Simulation summary

ordered Ga0.5Al1.5O3 (R3), Si-on-Al substitution (site 1 of 3), 1 out of 12 / r2SCAN (remark: doubtful: it includes the strain energy of another functional's geometry) / substitution energy: 4.95 eV
Mo4S5Te3 (P3m1), V substituting for Mo (site 4 of 4), 1 in 16 / LDA (remark: doubtful: it includes the strain energy of another functional's geometry) / substitution energy: -0.19 eV
ordered Ge1.5Si1.5N4 (P-6), O-on-N substitution (next to 3 Ge), 1 out of 16 / LDA (remark: doubtful: it includes the strain energy of another functional's geometry) / substitution energy: -0.15 eV
SiGe (I212121), Bi substituting for Si (site 2 of 2), 1 in 16 / PBEsol / substitution energy: 1.37 eV
YNbO4 (P2/c), Pb-on-Y substitution, 1 out of 4 / PET-MAD-S 1.6+D3(BJ) (machine-learned potential) / substitution energy: 8.48 eV
ordered In0.25Ga0.75S (P3m1), Zn-on-In substitution, 1 out of 4 / rev-vdW-DF2 (remark: doubtful: it includes the strain energy of another functional's geometry) / substitution energy: 0.53 eV
TiO2 (C222_1), F-on-O substitution (site 3 of 3), 1 out of 24 / r2SCAN (remark: doubtful: it includes the strain energy of another functional's geometry) / substitution energy: 0.73 eV
Ta3NbC4 (Pm-3m), W substituting for Nb, 1 in 4 / LDA (remark: doubtful: it includes the strain energy of another functional's geometry) / substitution energy: 1.51 eV
Mg2Zn5O7 (R3m), Y-on-Mg substitution (site 2 of 2), 1 out of 6 / PBE / substitution energy: -0.56 eV
Ga4Al2N5P (P3m1), Sn-on-Al substitution (next to 4 N), 1 out of 8 / PET-MAD-S 1.6 (machine-learned potential) / substitution energy: 3.77 eV
Zn6S5Te (P3m1), Cu substituting for Zn (site 2 of 6), 1 in 18 / PBE / substitution energy: 1.05 eV
GaAl5Sb6 (Pm), Sn substituting for Al (site 2 of 5), 1 in 10 / WC (remark: doubtful: it includes the strain energy of another functional's geometry) / substitution energy: 0.94 eV
WTaS2Se2 (P-6m2), In-on-Ta substitution, 1 out of 4 / LDA (remark: doubtful: it includes the strain energy of another functional's geometry) / substitution energy: 4.22 eV
Ga2Al3As5 (Cm), Si substituting for Ga (site 2 of 2), 1 in 6 / PBE+D3 (remark: doubtful) / substitution energy: 1.50 eV
ScAlN2 (R-3m), Hf substituting for Sc, under +2% of biaxial strain in the (0001) plane ({111} on the underlying cubic axes), 1 in 8 / PET-MAD-S 1.6 (machine-learned potential) / substitution energy: 0.24 eV
B6P5As (Cm), Si-on-P substitution (site 4 of 5), 1 out of 15 / PET-OMat-S (machine-learned potential) / substitution energy: 1.36 eV
BeI2 (C2/c), Cu-on-Be substitution, 1 out of 10 / PET-OMat-S+D3(BJ) (machine-learned potential) / substitution energy: 1.52 eV
SnBiSbSe4, Cd-on-Bi substitution in a sheet, 1 out of 4 / PBE+D3(BJ) (remark: doubtful: it includes the strain energy of another functional's geometry) / substitution energy: 0.38 eV
Ti2N2ClBr (R3m), Te substituting for Cl, 1 in 4 / PET-OMat-S+D3(BJ) (machine-learned potential) / substitution energy: 2.80 eV
ordered W0.5Mo0.5 (Pmm2), vanadium-on-W substitution (site 3 of 4), 1 out of 16 / PBEsol / substitution energy: -0.46 eV
Y3InN4 (R-3m), Sn-on-Y substitution (site 1 of 2), 1 out of 12 / PBEsol / substitution energy: 4.54 eV
hexagonal CdS, Au-on-Cd substitution, 1 out of 18 / PBEsol / substitution energy: 2.39 eV
ordered Hf0.25Zr0.75O2 (Pmm2), Ti-on-Zr substitution (site 2 of 2), 1 out of 6 / PBEsol / substitution energy: 1.43 eV
Cr (Im-3m), substitutional Mo impurity, 1 out of 32 / SCAN (remark: doubtful: it includes the strain energy of another functional's geometry) / substitution energy: 0.51 eV